reaction Hf(MeCp)(NH)* → Hf(NH)* + (MeCp)* on Hf/N-terminated HfN(100) | harmonic transition-state theory on rev-vdW-DF2 (remark: this method missed its lab check on barriers; close to its periodic image, so may depend on the cell's size) | log10 k_fwd (s⁻¹) at 200 °C -7.3 | log10 k_fwd (s⁻¹) at 300 °C -4.0 | log10 k_fwd (s⁻¹) at 400 °C -1.7 | common logarithm of the rate constant of the back reaction in s⁻¹ per site, at 300 °C and unit coverages 4.3
gaseous YH, name: yttrium monohydride | G0W0@ωB97X-D3(BJ)//ωB97X-D3(BJ) (remark: not checked against measurements) | IE of occupied level 1, numbered from the top with degenerate levels merged 6.2 eV | IE of occupied level 2, numbered from the top with degenerate levels merged 10.0 eV | IE of occupied level 3, numbered from the top with degenerate levels merged 33.8 eV
a regular Si-Si bond with added H and OH near the interface of SiO2 on Si0.5Ge0.5(001) strained to Si, 1.6 Å into the Si0.5Ge0.5 from interface 1 | HISS (remark: one site in one model; a lower structure may be missing; its depth differs with its charge; not checked against measurements) | passivation energy relative to molecular H2 and O2, EF at Si0.5Ge0.5 mid-gap, negative when exothermic -2.99 eV | passivation reaction energy (negative if exothermic) from H2O (Fermi level at mid-gap of Si0.5Ge0.5) -0.23 eV
wurtzite AlN (space group P63mc), Cr on Al's site, charge -1, 4 unpaired electrons, no free-carrier scattering, 1e20 defects/cm³, averaged over directions | HSE06 (partly with r²SCAN force constants) + T-matrix and Boltzmann transport (remark: the same calculation in r2SCAN missed its lab check on dopants that give free carriers; leaves out scattering by the defect's spin or reorientation) | lattice thermal conductivity at 300 K with defect scattering from the mass difference only 240 W/mK
nickel monosilicide (space group Pnma), Ga–O complex, with Ga substituting for Si and O sitting off-center in the Ni vacancy,, MnP type structure, 96-site supercell | RPBE on rescaled r²SCAN geometries (remark: not checked against measurements; may include binding to the vacancy beside O) | binding energy Eb in the most energetically favorable arrangement identified (positive values indicate attraction) 0.212 eV
osmium monosilicide (space group Pm-3m), freestanding (110) thin film (t = 2.29 nm), 11 atomic layers, 300 K, current along [1-10] | r2SCAN meta-GGA (remark: not checked against measurements) | ballistic electrical conductance per unit transverse length 11.9 G₀/nm | ballistic electrical conductance divided by cross-section area 0.404 ×10¹⁵ S/m² | ballistic conductance per area normalized to the bulk value 0.884 | bulk-normalized conductivity (CRTA, same τ as bulk) 0.595
trimolybdenum silicide (space group Pm-3n), Rh_Si | optB86b-vdW on r²SCAN geometries (remark: not checked against measurements) | dissolution energy of Rh with elemental bulk Rh and Si as reference states 1.19 eV
beta-gallium sesquioxide, V_Ga–Ca_Ga, on the Ga site with 4 O neighbours at a mean 1.84 Å and the Ga site with 6 O neighbours at a mean 2.00 Å, net spin 2 μB at charge 0 and 1 μB at charge -1 | DD-r²SCAN (remark: the same atoms are lower as another defect; such barriers missed their lab check, and real ones can be far lower) | ΔEb for e⁻ capture (Marcus), initial charge state 0 0.51 eV
system of one Br atom and an unsupported 1H-MoS2 monolayer with one vacant S site in its upper face | rev-vdW-DF2 on r²SCAN+rVV10 geometries (remark: barely checked against measurements) | Eb (most stable site, vs. free atom, positive when bound) 2.64 eV | adsorption energy referenced to ½ Br2, at the deepest site -1.41 eV | energy relative to an adatom on the pristine sheet, at its deepest site -1.81 eV
cobalt on Al sites in the RuAl(110) / Si-terminated 3C-SiC(111) coincidence interface, substituting on the most compressed Al site, one solute atom per 1.64 nm², matched at 13:20 surface cells, rotated by 16.1°, SiC strained by 0.8% and -1.3% | r2SCAN meta-GGA (remark: not checked against measurements; an idealized interface, with no sites tried inside the SiC) | segregation energy relative to a substitutional site in bulk RuAl (negative = favorable segregation) -0.01 eV
oxygen interstitial defect in amorphous In-Ga-Zn oxide of metal composition In:Ga:Zn = 4:2:3 | DD-PBE0 (remark: a learned potential made the glass; not checked against measurements; it may sooner change its charge at most sites; a lower hop is often missed) | standard deviation over sites of the lowest single-hop barrier (charge 0, the O-O bond passes to another pair of O) 0.23 eV
galena (PbS) (space group Fm-3m), Sn on S's site, with the pure elements as reservoirs | r²SCAN+rVV10 with HSE06 band edges (remark: a lower state may be missing; not checked against measurements) | energy of defect formation with the Fermi level at the gap centre 3.27 eV | preferred defect charge q with the electron chemical potential at mid-gap -2 e
Si-H bond oxidation by HO2⁻ in water (Si cluster model SiH(SiH3)2-H), 6 further explicit waters, etchant at 1 mol/L, multistep oxidation | LC-ωPBE-D3(BJ)/SMD//B3LYP-D4 (remark: this method missed its lab check) | effective activation Gibbs energy at 25 °C (maximum rise above the lowest preceding minimum, reactants included) 112.7 kJ mol⁻¹ | per-bond log10 TST rate (rate in s⁻¹) for 1 M etchant at T = 25 °C -6.9
SrHfO3 perovskite (2 Nd_Sr + 1 Sr vacancy per 8 f.u.), lowest arrangement found, stress-free, space group Pm, pseudocubic axes a ≤ b ≤ c, single domain at 0 K and fixed strain | DFT-LDA (remark: not checked against measurements) | dielectric constant along a between fields of ±1 MV/cm 26.3 | electric-field-induced polarisation at 1 MV/cm along the stiffer of the ±a directions 2.23 μC cm⁻² | ESD at 1 MV/cm along a (stiffer bias polarity) 1.11 J/cm³ | induced polarization P_ind (1 MV/cm, E ∥ a, softer sense) 2.26 μC cm⁻² | energy storage density at 1 MV/cm along the a axis, in the softer sense 1.12 J/cm³
Sr atom inserted into amorphous SiBCN containing 8% H, mean over cells' lowest sites | DD-PBE0 on r²SCAN geometries (remark: not checked against measurements; the glass is a bond-switching model; the guest binds to a flaw of the glass in some cells; a charge between them is left out, as it didn't stay on the guest) | trap level Et − Ev (2+/0) 1.65 eV
unsaturated bond on a Ge atom bonded to three other Ge atoms, close to the interface of Al2O3 on Ge(001), 0.6 Å into the Ge from interface 2, the lower (001) face of Ge against Al2O3, total charge 0, reaction: among the atoms of Ge• + HCl, a step that breaks O-Al, Al-Cl, O-H and Al-Cl and forms Ge-Cl, Ge-H and Al-O | RPBE (remark: one path at one site in one model; not checked against measurements) | EIS − E(DB⁰) − E(HCl, gas) -0.27 eV | formation energy of the final state from the neutral dangling bond and gas-phase HCl 1.69 eV